Calculated properties

r²SCAN+D3(BJ) gives ScInN2 (P3m1) (remark: doubtful) a hole mass (harmonic mean over directions) of 0.590 m_e.
GGA-PBE predicts that Pb$_4$SOSeTe (P2/m) (remark: doubtful) has a shear modulus (Hill average) of 19.56 GPa, a Young's modulus (Hill average) of 49.89 GPa, a Poisson's ratio (Hill average) of 0.275, a longitudinal speed of sound in a polycrystal of 2.810 km/s, a transverse speed of sound in a polycrystal of 1.565 km/s and an elastic Debye temperature of 170.6 K.